1. Pb₃SeTe₂(010) (C2/c, monoclinic), 20.2 Å film: mBEEF (remark: doubtful: it includes the strain energy of another functional's geometry) E_surf 0.3 J m⁻²
2. Mg2NbRh4In (P4/mmm), Pt substituting for Rh, 1 in 16: DFT (PBEsol) density of states within about 0.4 eV of the Fermi energy 0.396 states/eV per atom
3. Hf₅MnRh₄(110) (P4/mmm, tetragonal), 4.5 Å film: HSE06 hybrid DFT magnetic moment per atom 0.2 μB per atom
4. H₈N₂IBr (P4mm, tetragonal): DFT-LDA modulus of rigidity (Hill average) 11.62 GPa, Young's modulus E in the Hill approximation 28.85 GPa, energy relative to the composition-weighted average of H₄NI and H₄NBr in their P4/nmm forms 4.993 meV/atom, Poisson's ratio (Hill) 0.241
5. Ta₅WMo₄ (P4/mmm, tetragonal): HISS calculated energy gap 0.0 eV
6. Sn3Ge4 (R-3m), As substituting for Ge (site 2 of 4), 1 in 24: r2SCAN+D3(BJ)-ATM density of states within about 0.4 eV of the Fermi energy 0.132 states/eV per atom
7. AgLiCdSiSe₂S₂ (P1, triclinic): PET-OMAD-S+D3(BJ) (machine-learned potential) formation energy -0.7 eV atom⁻¹
8. BaZnSn₂(001) (Cmcm, orthorhombic), 7.1 Å film: HSE12s calculated energy gap 0.0 eV
9. irarsite (IrAsS) (P213): HSE06 hybrid DFT D_calc 10.28 g/cc, avg. NN distance r_NN 2.328 Å, lattice parameter along the a axis 5.783 Å, mean nearest-neighbour (NN) distance of arsenic for a coordination number of 4 2.399 Å [experimental value: IrAsS (pyrite-type derivative): density = 10.23 g/cm³ (298 K, X-ray density)]
10. Ti₄CuZn(110) (P4/mmm, tetragonal), 4.1 Å film: MACE-MPA-0 (machine-learned potential) E_surf 1.6 J m⁻²
11. TaWMo₂(010) (Immm, orthorhombic), 9.0 Å film: rMS-RPBEl electron work function 4.5 eV
12. Ca₄FeMn₂C₅ (C2/m, monoclinic): DFT (PBEsol) formation energy 0.0 eV atom⁻¹